Computed values

We ran r2SCAN+rVV10 on Ru (0001)/LaAlO3 (10−10) and found that its interfacial distance is 2.17 Å.
When a Pnnm NiSb2 (010)/Fm-3m Li3Sb (110) junction is calculated with r2SCAN+rVV10, the minimum atom–atom distance between film and substrate is 2.52 Å and the interface dipole potential step ΔV is 0.473 eV.
We ran r2SCAN+rVV10 on a Fm-3m TiN (100)/P4_2/mnm SnO2 (110) junction and found that its minimum atom–atom distance between film and substrate is 1.95 Å and its interface dipole potential step ΔV is -2.77 eV.
When monolayer WSi2N4 in contact with Y (10-10) is calculated with r2SCAN+rVV10 with HSE06 band edges (remark: this method failed a lab check: a barrier's change between two contacts, against spectra), the n-type Schottky barrier height is 0.0132 eV and the p-type Schottky barrier height is 2.68 eV.